Computed values

| formula | space group | theory | remark | alloy formation enthalpy from the C2/m parent compounds Ba$_{2}$Li$_{2}$HfS$_{5}$ and Ba$_{2}$Ag$_{2}$HfS$_{5}$ [meV atom⁻¹] |
|---|---|---|---|---|
| triclinic Ba$_{4}$Li$_{3}$AgHf$_{2}$S$_{10}$ | P1 | PET-OMat-S+D3(BJ) (machine-learned potential) | doubtful: the cell and its end members may not have kept one structure | 5.525 |